spinel calcium ferrite was studied in r²SCAN+U, where its number of electrons in occupied 3d states per Fe atom equals 5.6, its occupied Fe 3d band centre relative to the VBM equals -5.73 eV, its number of electrons in occupied 2p states per O atom equals 5.2 and its occupied O 2p band centre relative to the VBM equals -2.45 eV.
Ca₂Au₃AlGe₄ (P4̄m2, No. 115) was studied in r2SCAN, where its number of electrons in occupied 5d states per Au atom equals 9.6, its occupied Au 5d band center relative to the Fermi level equals -5.51 eV, its number of electrons in occupied 3p states per Al atom equals 2.2, its occupied Al 3p band center relative to the Fermi level equals -4.87 eV, its number of electrons in occupied 4s states per Ge atom equals 1.6 and its occupied Ge 4s band center relative to the Fermi level equals -8.80 eV.
CaPt₃Si (I4mm, No. 107) was studied in r2SCAN, where its number of electrons in occupied 5d states per Pt atom equals 9.1, its occupied Pt 5d band center relative to the Fermi level equals -3.71 eV, its number of electrons in occupied 3p states per Si atom equals 2.9 and its occupied Si 3p band center relative to the Fermi level equals -4.75 eV.
Ba₂MgIn₃Ge₄ (P4̄m2, No. 115) was studied in r2SCAN, where its number of electrons in occupied 5p states per Ba atom equals 6.0, its occupied Ba 5p band center relative to the Fermi level equals -14.45 eV, its number of electrons in occupied 5s states per In atom equals 1.2, its occupied In 5s band center relative to the Fermi level equals -6.26 eV, its number of electrons in occupied 5p states per In atom equals 2.1 and its occupied In 5p band center relative to the Fermi level equals -4.19 eV.
Sr₂ZrO₄ (Pbam, No. 55) was studied in r2SCAN, where its number of electrons in occupied 4d states per Zr atom equals 1.8, its occupied Zr 4d band centre relative to the VBM equals -2.38 eV, its number of electrons in occupied 2p states per O atom equals 5.2 and its occupied O 2p band centre relative to the VBM equals -1.38 eV.
Within r²SCAN+rVV10, Ba₂GeSe₅ (P2₁/c, No. 14) is found to have a number of electrons in occupied 5p states per Ba atom of 6.0, an occupied Ba 5p band centre relative to the VBM of -12.30 eV, a number of electrons in occupied 4s states per Ge atom of 1.3, an occupied Ge 4s band centre relative to the VBM of -9.23 eV, a number of electrons in occupied 4p states per Ge atom of 2.3 and a number of electrons in occupied 4p states per Se atom of 4.8.
CsKSeO₃ (P3̄m1, No. 164) was studied in r2SCAN, where its number of electrons in occupied 5p states per Cs atom equals 5.9, its occupied Cs 5p band centre relative to the VBM equals -6.79 eV, its number of electrons in occupied 3p states per K atom equals 6.0, its occupied K 3p band centre relative to the VBM equals -11.99 eV, its number of electrons in occupied 4p states per Se atom equals 2.2 and its occupied Se 4p band centre relative to the VBM equals -4.40 eV.
BaMnO(BO₃) (Pnma, No. 62) was studied in r²SCAN+U, where its number of electrons in occupied 5p states per Ba atom equals 5.9, its occupied Ba 5p band centre relative to the VBM equals -11.37 eV, its number of electrons in occupied 3d states per Mn atom equals 4.9, its occupied Mn 3d band centre relative to the VBM equals -3.58 eV, its number of electrons in occupied 2p states per B atom equals 1.1 and its occupied B 2p band centre relative to the VBM equals -5.10 eV.